Relaxed structures from a DFT study of interstitial Cl in InAl3As4 (P-43m)

They can include metastable forms and reference structures, such as a clean host or a free molecule. Learned potentials proposed many of the starting structures, and made any amorphous part.

A periodic cell (Al18As24ClIn6, charge +1), relaxed in r2SCAN with forces of up to 0.23 eV/Å left:
49
Lattice="-5.7807 -5.7807 5.7807 -5.7807 5.7807 5.7807 -5.7807 0 -11.5614" pbc="T T T"
Al -8.565 -0.076 -8.662
As -10.008 -1.543 -7.306
As -7.275 1.492 -7.264
Al -8.639 -2.907 -5.803
In -5.781 -0.004 -5.784
Al -8.601 2.897 -5.734
In -11.435 -0.191 -5.622
As -10.07 -4.243 -4.311
As -7.278 -1.497 -4.297
As -9.999 1.489 -4.268
As -13.058 -1.573 -4.196
Al -11.603 2.833 -2.981
Al -5.773 -2.862 -2.941
Al -14.416 -0.008 -2.896
Al -8.619 0.011 -2.878
Al -3.051 0.205 -2.897
Al -11.536 -2.922 -2.841
As -10.196 4.325 -1.683
As -7.301 -4.222 -1.554
As -4.238 -1.501 -1.556
As -10.031 -1.484 -1.521
As -13.038 1.483 -1.512
As -7.266 1.54 -1.476
As -15.759 -1.483 -1.432
Al -8.87 2.94 -0.224
Al -8.659 -2.842 -0.015
In -11.525 -0.001 -0.001
In -5.74 0.001 0.003
In -0.009 -0.001 0.003
As -7.772 4.876 0.93
As -10.162 -4.135 1.459
As -7.249 -1.5 1.488
As -13.062 -1.442 1.521
As -4.124 1.395 1.501
As -10.024 1.533 1.485
Cl -7.17 3.092 2.185
Al -14.48 0.048 2.843
Al -5.764 -2.887 2.877
Al -11.614 -2.815 2.91
Al -8.602 0.005 2.884
Al -5.34 2.458 3.317
As -7.267 -4.271 4.255
As -10.001 -1.524 4.259
As -7.198 1.286 4.494
In -11.411 0.123 5.633
Al -8.638 2.873 5.746
Al -8.617 -2.892 5.797
As -7.267 4.232 7.23
As -10.023 1.514 7.288

A periodic cell (Al18As24ClIn6, charge -1), relaxed in r2SCAN:
49
Lattice="-5.7807 -5.7807 5.7807 -5.7807 5.7807 5.7807 -5.7807 0 -11.5614" pbc="T T T"
As -7.268 -1.484 -10.058
As -7.38 1.496 -7.283
Al -8.669 -2.866 -5.869
In -11.56 -0.018 -5.78
Al -8.686 2.92 -5.802
In -5.865 -0.078 -5.707
As -10.049 -4.268 -4.473
As -13.045 -1.526 -4.266
As -10.057 1.526 -4.323
As -7.347 -1.57 -4.212
Al -11.479 -2.916 -2.864
Al -14.423 -0.001 -2.901
Al -2.877 0.025 -2.872
Al -8.663 0.082 -2.907
Al -11.542 2.871 -2.906
Cl -10.06 -4.286 -1.499
As -4.225 -1.484 -1.487
As -10.058 -1.304 -1.504
As -13.052 1.517 -1.53
As -7.249 1.527 -1.516
As -10.067 4.185 -1.489
Al -8.699 -2.917 -0.084
In -5.795 -0.023 -0.018
In -11.59 0.06 0.05
Al -8.65 2.869 -0.015
As -4.289 1.514 1.447
As -13.083 -1.49 1.519
As -7.3 -1.522 1.482
As -10.009 1.518 1.51
As -7.283 4.291 1.496
As -10.072 -4.285 1.59
Al -11.542 -2.858 2.905
Al -5.775 -2.877 2.866
Al -8.637 0.004 2.886
Al -2.922 0.034 2.855
Al -14.471 0.078 2.917
Al -11.47 2.909 2.895
Al -5.775 2.89 2.857
As -4.285 -1.473 4.226
As -7.269 -4.258 4.254
As -10.014 -1.492 4.278
As -12.863 1.509 4.279
As -7.261 1.512 4.274
In -5.788 5.762 5.708
Al -8.645 -2.882 5.767
In -11.483 -0.013 5.813
Al -8.638 2.897 5.788
As -10.017 1.519 7.301
As -10.054 -1.504 10.006

A periodic cell (Al18As24ClIn6, charge +1), relaxed in HSE06 with forces of up to 0.14 eV/Å left:
49
Lattice="-5.7807 -5.7807 5.7807 -5.7807 5.7807 5.7807 -5.7807 0 -11.5614" pbc="T T T"
As -7.242 -1.462 -10.045
As -7.27 1.54 -7.335
Al -8.508 -2.736 -5.907
In -5.757 0.009 -5.834
Al -8.658 2.89 -5.786
As -10.527 -3.665 -4.893
As -7.235 -1.469 -4.267
As -10.024 1.507 -4.292
Cl -10.177 -5.305 -3.324
Al -2.936 -0.028 -2.959
Al -11.741 -2.649 -2.946
Al -8.652 0.015 -2.896
Al -5.725 2.835 -2.901
Al -11.487 2.896 -2.899
As -10.055 -1.511 -1.56
As -7.23 -4.261 -1.475
As -15.812 -1.463 -1.49
As -4.258 -1.514 -1.51
As -13.015 1.515 -1.531
As -7.255 1.492 -1.509
As -9.998 4.074 -1.303
In -0.207 0.005 -0.246
Al -8.688 -2.895 -0.022
In -11.511 0.009 -0.011
In -5.757 -0.01 -0.015
Al -8.58 2.753 0.14
As -10.048 -4.297 1.453
As -12.968 -1.575 1.471
As -7.316 -1.473 1.46
As -4.287 1.523 1.494
As -7.24 4.277 1.522
As -10.038 1.435 1.573
Al -5.836 -2.836 2.85
Al -8.655 -0.032 2.937
Al -2.89 0.05 2.853
Al -11.523 2.879 2.879
Al -5.753 2.908 2.91
Al -14.081 -0.395 3.264
As -7.44 -4.198 4.135
As -4.302 -1.456 4.237
As -10.08 -1.508 4.28
As -7.286 1.536 4.267
Al -8.72 -2.864 5.777
In -11.511 0.019 5.822
In -5.786 0.054 5.77
Al -8.639 2.923 5.79
As -7.438 -1.332 7.236
As -10.079 1.601 7.291
Al -8.747 0.116 8.684

A periodic cell (Al18As24ClIn6, net moment 1 μB), relaxed in HSE06:
49
Lattice="-5.7807 -5.7807 5.7807 -5.7807 5.7807 5.7807 -5.7807 0 -11.5614" pbc="T T T"
As -7.25 1.55 -7.332
Al -8.608 -2.707 -5.929
In -5.761 -0.026 -5.846
Al -8.645 2.88 -5.778
As -10.729 -3.443 -5.101
As -7.265 -1.488 -4.276
As -10.029 1.498 -4.291
As -12.999 4.31 -4.276
Cl -10.16 -5.301 -3.282
Al -11.689 -2.701 -2.977
Al -2.93 -0.029 -2.958
Al -8.655 0.005 -2.891
Al -5.722 2.823 -2.9
Al -11.488 2.885 -2.877
As -7.241 -4.295 -1.457
As -15.797 -1.469 -1.482
As -10.064 -1.509 -1.545
As -4.262 -1.529 -1.52
As -13.043 1.535 -1.506
As -7.25 1.478 -1.499
As -9.993 3.997 -1.242
Al -8.687 -2.9 -0.021
In -11.545 0 -0.002
In -5.74 -0.018 -0.009
Al -8.583 2.697 0.184
As -10.054 -4.316 1.445
As -4.274 1.574 1.445
As -12.981 -1.583 1.505
As -7.312 -1.479 1.467
As -7.239 4.261 1.526
As -10.06 1.4 1.608
Al -2.845 0.12 2.776
Al -5.818 -2.816 2.879
Al -11.557 2.862 2.887
Al -5.739 2.912 2.917
Al -8.649 -0.04 2.951
Al -14.163 -0.421 3.291
As -7.406 -4.235 4.139
As -4.243 -1.347 4.123
As -10.074 -1.516 4.281
As -7.268 1.527 4.273
In -5.895 -5.742 5.61
Al -8.666 -2.842 5.753
In -11.501 0.012 5.834
In -5.763 0.012 5.758
Al -8.627 2.921 5.789
As -7.431 -1.319 7.264
As -10.079 1.612 7.299
Al -8.746 0.127 8.693

A periodic cell (Al18As24ClIn6, charge -1), relaxed in HSE06:
49
Lattice="-5.7807 -5.7807 5.7807 -5.7807 5.7807 5.7807 -5.7807 0 -11.5614" pbc="T T T"
As -10.041 -1.52 -7.264
As -7.335 1.515 -7.293
In -11.549 -0.02 -5.765
In -5.753 0.058 -5.827
Al -8.684 2.873 -5.762
Al -8.646 -2.914 -5.696
As -10.253 -4.27 -4.277
As -7.289 -1.312 -4.272
As -10.094 1.532 -4.267
Al -11.653 -2.872 -2.895
Al -5.861 -2.914 -2.916
Al -2.917 -0.003 -2.88
Al -8.678 0.087 -2.875
Al -11.584 2.916 -2.898
Al -5.802 2.873 -2.882
As -9.985 -1.578 -1.581
As -13.053 1.491 -1.575
As -15.835 -1.488 -1.489
As -4.298 -1.523 -1.515
As -7.283 1.53 -1.457
As -10.043 4.285 -1.516
As -7.293 -4.267 -1.317
In -11.472 -0.081 -0.079
In -5.781 -0.017 0.003
In -0.081 -0.012 -0.033
Al -8.664 2.912 0.025
Al -8.672 -2.867 0.086
As -10.067 -4.264 1.532
As -13.053 -1.577 1.489
As -1.544 -1.498 1.505
Cl -13.065 1.497 1.503
As -9.977 1.488 1.502
As -4.3 1.516 1.509
As -7.278 -1.476 1.556
As -7.289 4.27 1.553
Al -5.784 -2.874 2.914
Al -8.642 0.035 2.923
Al -2.925 0.002 2.89
Al -14.439 0.078 2.868
Al -5.784 2.894 2.927
As -7.327 -4.256 4.255
As -10.077 -1.484 4.27
As -7.274 1.517 4.33
Al -8.707 -2.882 5.771
Al -8.698 2.901 5.793
In -11.55 -0.02 5.854
As -7.337 -1.487 7.266
As -10.069 1.524 7.31
Al -8.681 0.025 8.655

A periodic cell (Al18As24ClIn6, charge +1), relaxed in DD-RSH-CAM with forces of up to 0.13 eV/Å left:
49
Lattice="-5.7807 -5.7807 5.7807 -5.7807 5.7807 5.7807 -5.7807 0 -11.5614" pbc="T T T"
As -7.242 -1.462 -10.043
As -7.271 1.542 -7.337
Al -8.505 -2.74 -5.904
In -5.758 0.011 -5.837
Al -8.658 2.889 -5.787
As -10.525 -3.664 -4.889
As -7.234 -1.468 -4.265
As -10.022 1.507 -4.292
Cl -10.179 -5.306 -3.326
Al -2.935 -0.029 -2.959
Al -11.741 -2.649 -2.947
Al -8.652 0.014 -2.896
Al -5.726 2.835 -2.903
Al -11.486 2.896 -2.9
As -10.053 -1.513 -1.561
As -7.235 -4.258 -1.48
As -15.811 -1.463 -1.489
As -4.257 -1.515 -1.511
As -13.015 1.515 -1.533
As -7.255 1.493 -1.509
As -9.999 4.074 -1.305
In -0.203 0.007 -0.241
Al -8.688 -2.895 -0.022
In -11.511 0.01 -0.012
In -5.756 -0.009 -0.016
Al -8.58 2.753 0.14
As -10.047 -4.298 1.453
As -12.968 -1.575 1.469
As -7.318 -1.473 1.46
As -4.287 1.523 1.496
As -7.239 4.277 1.522
As -10.037 1.434 1.574
Al -5.836 -2.835 2.851
Al -8.655 -0.033 2.939
Al -2.891 0.049 2.855
Al -11.522 2.879 2.878
Al -5.752 2.909 2.912
Al -14.085 -0.394 3.259
As -7.439 -4.198 4.136
As -4.3 -1.46 4.239
As -10.081 -1.51 4.28
As -7.286 1.535 4.267
Al -8.72 -2.865 5.778
In -11.513 0.022 5.82
In -5.786 0.053 5.771
Al -8.638 2.924 5.79
As -7.441 -1.332 7.237
As -10.08 1.604 7.291
Al -8.75 0.117 8.684

A periodic cell (Al18As24ClIn6, net moment 1 μB), relaxed in DD-RSH-CAM:
49
Lattice="-5.7807 -5.7807 5.7807 -5.7807 5.7807 5.7807 -5.7807 0 -11.5614" pbc="T T T"
As -7.251 1.551 -7.333
Al -8.605 -2.707 -5.928
In -5.762 -0.025 -5.85
Al -8.645 2.88 -5.777
As -10.727 -3.436 -5.098
As -7.263 -1.487 -4.275
As -10.028 1.497 -4.291
As -12.999 4.308 -4.274
Cl -10.164 -5.301 -3.285
Al -11.69 -2.699 -2.975
Al -2.929 -0.03 -2.958
Al -8.655 0.005 -2.89
Al -5.723 2.823 -2.901
Al -11.487 2.885 -2.878
As -7.247 -4.294 -1.463
As -15.795 -1.47 -1.481
As -10.063 -1.51 -1.546
As -4.26 -1.531 -1.521
As -13.043 1.536 -1.508
As -7.25 1.479 -1.499
As -9.993 3.996 -1.243
Al -8.688 -2.901 -0.021
In -11.545 0.001 -0.003
In -5.739 -0.018 -0.009
Al -8.583 2.695 0.185
As -10.054 -4.317 1.445
As -4.274 1.576 1.445
As -12.982 -1.582 1.504
As -7.313 -1.479 1.468
As -7.239 4.261 1.525
As -10.06 1.399 1.61
Al -2.845 0.12 2.775
Al -5.819 -2.816 2.88
Al -11.557 2.862 2.886
Al -5.738 2.912 2.919
Al -8.649 -0.041 2.953
Al -14.169 -0.419 3.285
As -7.404 -4.237 4.142
As -4.24 -1.35 4.122
As -10.075 -1.518 4.281
As -7.267 1.526 4.274
In -5.891 -5.741 5.617
Al -8.665 -2.843 5.752
In -11.504 0.015 5.832
In -5.762 0.008 5.76
Al -8.626 2.921 5.789
As -7.434 -1.32 7.266
As -10.08 1.614 7.299
Al -8.749 0.128 8.693

A periodic cell (Al18As24ClIn6, charge -1), relaxed in DD-RSH-CAM:
49
Lattice="-5.7807 -5.7807 5.7807 -5.7807 5.7807 5.7807 -5.7807 0 -11.5614" pbc="T T T"
As -10.037 -1.523 -7.263
As -7.337 1.515 -7.292
In -11.547 -0.022 -5.765
In -5.752 0.056 -5.828
Al -8.685 2.873 -5.762
Al -8.643 -2.917 -5.695
As -10.251 -4.268 -4.275
As -7.291 -1.314 -4.27
As -10.094 1.532 -4.266
Al -11.655 -2.871 -2.894
Al -5.863 -2.916 -2.918
Al -2.918 -0.004 -2.879
Al -8.679 0.088 -2.873
Al -11.584 2.918 -2.897
Al -5.803 2.873 -2.881
As -9.985 -1.579 -1.581
As -13.053 1.491 -1.576
As -15.833 -1.489 -1.49
As -4.299 -1.527 -1.518
As -7.284 1.53 -1.456
As -10.04 4.286 -1.519
As -7.295 -4.264 -1.319
In -11.474 -0.079 -0.078
In -5.781 -0.018 0.002
In -0.08 -0.012 -0.034
Al -8.664 2.914 0.025
Al -8.673 -2.866 0.088
As -10.067 -4.264 1.533
As -13.054 -1.577 1.489
As -1.545 -1.498 1.506
Cl -13.062 1.494 1.499
As -9.976 1.489 1.502
As -4.3 1.516 1.509
As -7.279 -1.476 1.558
As -7.29 4.271 1.554
Al -5.783 -2.873 2.915
Al -8.641 0.036 2.925
Al -2.925 0.002 2.891
Al -14.436 0.079 2.866
Al -5.784 2.894 2.928
As -7.328 -4.256 4.255
As -10.076 -1.485 4.268
As -7.274 1.517 4.332
Al -8.708 -2.882 5.77
Al -8.698 2.901 5.793
In -11.55 -0.019 5.853
As -7.339 -1.487 7.266
As -10.069 1.525 7.31
Al -8.682 0.025 8.655

A periodic cell (Al18As24ClIn6, charge -1), relaxed in HSE06:
49
Lattice="-5.7807 -5.7807 5.7807 -5.7807 5.7807 5.7807 -5.7807 0 -11.5614" pbc="T T T"
As -7.266 -1.478 -10.06
As -7.372 1.49 -7.278
Al -8.671 -2.867 -5.866
Al -8.685 2.918 -5.803
In -5.864 -0.083 -5.709
As -10.052 -4.272 -4.469
As -13.039 -1.52 -4.269
As -10.06 1.526 -4.323
As -7.347 -1.568 -4.21
Al -11.481 -2.917 -2.866
Al -14.423 0 -2.903
Al -2.878 0.027 -2.871
Al -8.664 0.083 -2.905
Al -11.545 2.873 -2.905
Cl -10.06 -4.286 -1.5
As -4.227 -1.484 -1.485
As -10.059 -1.31 -1.503
As -13.051 1.515 -1.526
As -7.246 1.528 -1.513
As -10.067 4.193 -1.49
Al -8.697 -2.915 -0.082
In -5.792 -0.02 -0.021
In -11.587 0.057 0.046
Al -8.651 2.872 -0.014
As -4.292 1.512 1.449
As -13.079 -1.49 1.515
As -7.296 -1.517 1.478
As -10.012 1.516 1.508
As -7.281 4.297 1.493
As -10.075 -4.291 1.581
Al -11.541 -2.858 2.902
Al -5.777 -2.875 2.866
Al -8.637 0.004 2.886
Al -2.922 0.035 2.857
Al -14.468 0.077 2.913
Al -11.473 2.909 2.896
Al -5.779 2.89 2.858
As -4.286 -1.472 4.23
As -7.268 -4.259 4.258
As -10.013 -1.493 4.279
As -12.868 1.507 4.281
As -7.262 1.51 4.279
In -5.787 5.76 5.704
Al -8.644 -2.881 5.771
In -11.482 -0.015 5.808
In -5.777 -0.014 5.778
Al -8.641 2.897 5.793
As -10.024 1.515 7.301
As -10.055 -1.504 10.005

A periodic cell (Al18As24ClIn6, charge -1), relaxed in DD-RSH-CAM:
49
Lattice="-5.7807 -5.7807 5.7807 -5.7807 5.7807 5.7807 -5.7807 0 -11.5614" pbc="T T T"
As -7.266 -1.485 -10.049
As -7.366 1.489 -7.283
Al -8.669 -2.866 -5.868
Al -8.678 2.914 -5.805
In -5.869 -0.079 -5.702
As -10.047 -4.264 -4.461
As -13.044 -1.527 -4.263
As -10.058 1.53 -4.325
As -7.357 -1.579 -4.2
Al -11.479 -2.916 -2.863
Al -14.424 -0.004 -2.902
Al -2.879 0.025 -2.874
Al -8.663 0.088 -2.908
Al -11.539 2.873 -2.9
Cl -10.061 -4.287 -1.499
As -4.223 -1.487 -1.485
As -10.052 -1.314 -1.511
As -13.056 1.517 -1.533
As -7.248 1.532 -1.515
As -10.069 4.204 -1.489
Al -8.699 -2.917 -0.086
In -5.795 -0.022 -0.016
In -11.59 0.056 0.048
Al -8.658 2.873 -0.019
As -4.288 1.517 1.449
As -13.083 -1.495 1.519
As -7.305 -1.523 1.482
As -10.005 1.515 1.511
As -7.29 4.292 1.49
As -10.07 -4.29 1.576
Al -11.539 -2.863 2.897
Al -5.778 -2.873 2.866
Al -8.636 0.002 2.89
Al -2.92 0.036 2.856
Al -14.467 0.079 2.915
Al -11.468 2.91 2.894
Al -5.778 2.894 2.853
As -4.282 -1.476 4.223
As -7.273 -4.256 4.252
As -10.016 -1.498 4.275
As -12.872 1.513 4.275
As -7.261 1.516 4.272
In -5.792 5.761 5.709
Al -8.644 -2.879 5.769
In -11.481 -0.012 5.814
In -5.781 -0.018 5.779
Al -8.634 2.899 5.791
As -10.014 1.525 7.307
As -10.052 -1.51 10.008

A periodic cell (Al18As24ClIn6, atomic moments summing to 0.5 μB), relaxed in r2SCAN:
49
Lattice="-5.7807 -5.7807 5.7807 -5.7807 5.7807 5.7807 -5.7807 0 -11.5614" pbc="T T T"
In -5.787 0.009 -11.534
Al -8.669 0.005 -8.667
As -10.043 -1.504 -7.272
As -7.301 1.535 -7.286
Al -8.658 -2.888 -5.766
In -5.774 0.058 -5.807
Al -8.673 2.908 -5.754
In -11.562 -0.044 -5.749
As -7.278 -1.446 -4.305
As -10.066 1.493 -4.276
As -10.057 -4.249 -4.247
Al -11.578 -2.872 -2.877
Al -8.671 0.018 -2.88
Al -2.847 0.066 -2.879
Al -11.655 2.794 -2.905
As -7.244 1.51 -1.557
As -10.074 -1.478 -1.498
As -4.224 -1.425 -1.507
As -13.135 1.46 -1.496
As -10.216 4.146 -1.506
As -8.108 -4.922 -0.711
Al -8.538 2.96 -0.136
In -11.561 0.049 0.023
In -5.802 0.016 -0.007
Al -8.818 -2.81 0.138
As -9.806 1.54 1.268
As -13.106 -1.452 1.533
As -7.29 -1.476 1.525
As -1.525 -1.517 1.51
As -4.282 1.501 1.511
As -10.154 -4.241 1.621
As -7.295 4.178 1.632
Al -11.158 3.175 2.49
Al -5.782 -2.863 2.902
Al -11.607 -2.817 2.931
Al -14.646 -0.102 2.95
Al -8.671 0.053 2.887
Al -5.786 2.816 2.965
Cl -12.059 1.388 3.261
As -7.265 -4.231 4.299
As -10.085 -1.438 4.296
As -7.292 1.467 4.339
As -4.308 4.258 4.304
Al -8.701 -2.868 5.776
Al -8.679 2.899 5.768
In -11.588 -0.082 5.952
As -7.318 -1.51 7.303
As -10.071 1.538 7.294
Al -8.729 -0.025 8.677
